| compound | symmetry | case | method | remark | result |
|---|---|---|---|---|---|
| beta-Si3N4 | P63/m | Mg on Si's site next to Si on N's site, on the N site with 3 Si neighbours at a mean 1.74 Å, net spin 1 μB at charge +2 and 0 μB at charge +1, in a metastable form at charge +1 | DD-r2SCAN | it has rearranged away from the named sites; a lower electronic state was found; such barriers missed their lab check, and real ones can be far lower | nonradiative hole capture barrier in the Marcus approximation, charge state +1 before capture 2.13 eV |
| zinc-blende GaAs | F-43m | interstitial Rh, net spin 2 μB at charge +1 and 1 μB at charge 0 | DD-r2SCAN | such barriers missed their lab check, and real ones can be far lower | electron capture barrier from Marcus theory (initial charge state +1) 0.16 eV; nonradiative hole capture barrier in the Marcus approximation, charge state 0 before capture 0.50 eV |